First-principles data

Bi_Sb in anti-Th3P4-type La4Sb3 (1 in every 12 substituted) was studied in PBEsol, where its cell parameter a equals 9.584 Å, its mean distance between the dopant and its 8 nearest neighbours equals 3.357 Å and its per-atom volume change ΔV/V_0 equals 0.427 %.
Within PBEsol, CdZnO2 in P-4m2, tetragonal is found to have a cell parameter a of 3.365 Å, a lattice parameter c of 4.907 Å, a crystal density of 6.269 g/cc, a mean NN distance of 2.036 Å and an average distance from Cd to its 4 nearest neighbors of 2.189 Å.
Sr_K in phase III potassium nitrate (1 in every 7 substituted) was studied in r²SCAN, where its cell parameter a equals 5.388 Å, its lattice parameter c equals 8.752 Å, its mean distance between the dopant and its 9 nearest neighbours equals 2.657 Å and its per-atom volume change ΔV/V_0 equals -1.659 %.
Within r²SCAN, a nanosheet of TaMoSe4 is found to have a cell parameter a of 3.407 Å, a unit cell dimension b of 5.911 Å, a mean NN distance of 2.558 Å, a thickness excluding van der Waals radii of 3.330 Å and an average distance from Se to its 3 nearest neighbors of 2.567 Å.